Simulation summary

* CuSiO$_{3}$ (space group Pmma), Fe-for-Cu substitution (FeCu), 1 in 8: PBEsol+SOC (remark: not the ground state; doubtful) M$_{tot}$ per cell 6.983 Bohr magnetons, highest spin magnetic moment among all atomic sites 3.716 Bohr magnetons, maximum absolute local orbital moment 0.117 Bohr magnetons
* Fr$_{2}$HCl (space group R$\bar{3}$m): PET-MAD-S 1.6 (machine-learned potential) lowest zone-centre optic mode frequency (negative when imaginary) 28.61 cm⁻¹
* Mg$_{5}$Bi intermetallic (space group R32), (10$\bar{1}$0)-oriented surface, 9.6 Å film: HSE03 calculated bandgap energy 0.00 eV
* Ca$_{2}$Pt$_{3}$CuGa$_{4}$ intermetallic (space group P$\bar{4}$m2): DFT-HSE06 electronic density of states near the Fermi level (within about 0.4 eV) 0.369 states/eV per atom
* Ga4PAs3 (space group P-4m2), S substituting for P, 1 in 4: PET-OMAD-S (machine-learned potential) energy of substitution -0.28 eV
* tetragonal Al2GaInSb4 (space group P-42m, tetragonal), neutral Sb self-interstitial (Sb(i)), 32-atom host supercell, chemical potentials taken from the elemental phases: BEEF-vdW (remark: doubtful: it includes the strain energy of another functional's geometry) E$_{form}$ 1.15 eV
* chalcopyrite AgInS2 (space group I-42d), Mo substituting for Ag, 1 in 8: HISS (remark: doubtful: the moment doesn't fit the electron count, so bands are partly filled on this k-mesh) calculated width of the largest electronic gap close to E$_{F}$ 0.600 eV, calculated energy gap between occupied and unoccupied states 0.000 eV, M$_{tot}$ per cell 1.25 Bohr magnetons, highest spin magnetic moment among all atomic sites 0.659 Bohr magnetons [lab value: undoped AgInS2 (tetragonal chalcopyrite, I-42d): band gap 1.87 eV]
* PdIn2 (space group Fm-3m), (111) surface, 18.3 Å film: r2SCAN+D3(BJ) WF 4.10 eV
* scandium nickel phosphide (ScNi$_{2}$P$_{2}$) (space group I4/mmm), (100)-oriented surface, 7.4 Å film: DFT-r2SCAN E$_{surf}$ 1.66 J/m2
* InAl2BP4 (space group Amm2), Zn substituting for B, 1 in 4: DFT-r2SCAN unit-cell parameter a 3.793 Å, lattice parameter b 7.711 Å, unit-cell edge length c 10.86 Å, ⟨d⟩ from the doped site to its 4 NNs 2.443 Å, change in cell volume per atom 1.962 %
* MgCdHgTe3 (space group Cm), Cu substituting for Hg, 1 in 6: DFT-HSE06 (remark: doubtful: it includes the strain energy of another functional's geometry) energy of substitution 1.07 eV
* Y2IrNi (space group Fm-3m), (110) surface, 7.1 Å film: DFT-PBEsol electronic density of states near the Fermi level (within about 0.2 eV) 0.673 states/eV per atom
* CaInB2O6 (space group R-3), Si substituting for B, 1 in 8: PET-OMat-S (machine-learned potential) energy of substitution -1.39 eV
* TiTaIr$_{2}$ intermetallic (space group P4/mmm), (110)-oriented surface, 4.1 Å film: r2SCAN+SOC calculated bandgap energy 0.00 eV
* NbMnIrAl intermetallic (space group F$\bar{4}$3m), (110)-oriented surface, 4.3 Å film: PBEsol+SOC E$_{surf}$ 2.41 J/m2
* cadmium mercury zinc sulfide (CdHgZnS$_{3}$) (space group Pmm2), Au-for-Zn substitution (AuZn) (site 2 of 2), 1 in 4: r2SCAN-L (remark: doubtful) M$_{tot}$ per cell 0.109 Bohr magnetons, highest spin magnetic moment among all atomic sites 0.026 Bohr magnetons
* Al$_{4}$Ga$_{4}$Te$_{3}$SeS$_{4}$ (space group P3m1): r2SCAN+D3(BJ) ΔH$_{f}$ -0.71 eV per atom
* Ca$_{6}$ZnAl intermetallic (space group I4/mmm), (100)-oriented surface, 7.9 Å film: DFT-PBEsol E$_{surf}$ 0.62 J/m2
* calcium gallium oxide (Ca$_{3}$GaO) (space group Pm$\bar{3}$m), Si-for-Ga substitution (SiGa), 1 in 7: DFT-r2SCAN electronic density of states near the Fermi level (within about 0.4 eV) 0.488 states/eV per atom
* Ag$_{2}$LiSbSe$_{4}$ (space group I$\bar{4}$), Au-for-Ag substitution (AuAg) (site 2 of 2), 1 in 8: DFT-r2SCAN unit-cell parameter a 6.024 Å, unit-cell edge length c 11.73 Å, ⟨d⟩ from the doped site to its 4 NNs 2.628 Å, change in cell volume per atom -0.240 %
* Au$_{4}$Ag$_{3}$In$_{2}$ intermetallic (space group C2/m): HSEsol electronic density of states near the Fermi level (within about 0.2 eV) 0.246 states/eV per atom
* La$_{2}$PtNiZn$_{4}$ intermetallic (space group Amm2): HISS electronic density of states near the Fermi level (within about 0.4 eV) 0.344 states/eV per atom
* barium arsenide (Ba$_{4}$As) (space group Pm$\bar{3}$m), Ge-for-As substitution (GeAs), 12.5% Ge: HISS electronic density of states near the Fermi level (within about 0.4 eV) 0.852 states/eV per atom
* indium telluride (InTe) (space group C2/m), neutral In monovacancy (VIn) (site 1 of 3), 36-atom cell: HSE06+D3(BJ) (remark: doubtful) M$_{tot}$ per cell 1 Bohr magnetons